DFT results

| crystal | symmetry | system | functional | remark | result |
|---|---|---|---|---|---|
| BaSrMgSi2O7 | P2_1 | K on the Ba site | r²SCAN with HSE06 band edges | further charges may be stable | emission width at 300 K (electron capture at charge 0) 0.76 eV |
| Sr2GaNbO6 | I4/m | Sr vacancy | r²SCAN with HSE06 band edges | further charges may be stable | zero phonon line (electron capture at charge -1) 4.14 eV; relaxation energy (electron capture at charge -1) 1.18 eV; mean phonon energy (electron capture at charge -1) 53 meV; lower bound on the Huang Rhys factor (electron capture at charge -1) 22.0; classical barrier to nonradiative capture (electron capture at charge -1) 1.86 eV; emission peak if radiative (electron capture at charge -1) 2.96 eV |
| CsLiGeSe3 | C2/m | - | r²SCAN+rVV10 | - | volume 34 Å³/atom |
| Y5Si4(100) | P2_1/c | top layer Si, then Y and Y | r2SCAN | - | outer atoms move out from slab middle (Si) -0.14 Å |
| CsLiHgS2 | Cmme | Li-on-Hg antisite defect, in the growth that favours it most | r²SCAN+rVV10 with HSE06 band edges | - | formation energy with Fermi level in mid gap 0.73 eV |
| ZnAlON | Pmc21 | - | r²SCAN with HSE06 band edges | - | p type limit above valence band 1.58 eV |
| BaLa2ZnO5 | I4/mcm | Zn vacancy | DD-RSH-CAM | - | transition level above valence band (0/-2) 1.94 eV; transition level below conduction band (0/-2) 3.85 eV |
| TlSmSe2(10-110) | R-3m | top layer Se, then TlSm | r²SCAN+rVV10 | - | surface energy 0.5 J/m2 |
| Ca3IrO6(001) | P2_1/c | top layer O, then O and CaIr, from the bulk band edges | r2SCAN | - | ionization potential 5.1 eV |
| BaTeS3 | Pnma | (100) surface, ending in Te over 3 S | r²SCAN+rVV10 | - | tensile surface stress averaged over directions 0.3 N/m |
| double perovskite Sr2ZnWO6 | P2_1/c | Zn-on-W antisite defect | r²SCAN with HSE06 band edges | further charges may be stable; The perfect crystal gains by a distortion that a defect or a carrier set off in another calculation, so it is probably unstable at 0 K, and these numbers are for the undistorted form | unpaired electrons (charge +1) 1; unpaired electrons (charge 0) 2; unpaired electrons (charge -2) 2; unpaired electrons (charge -3) 1; unpaired electrons (charge -4) 0.00 |
| Rb2PdC2(21-30) | P-3m1 | top layer Rb, then PdC2 | r2SCAN | - | filled surface states above valence top 0.79 eV; tensile surface stress averaged over directions 0.2 N/m |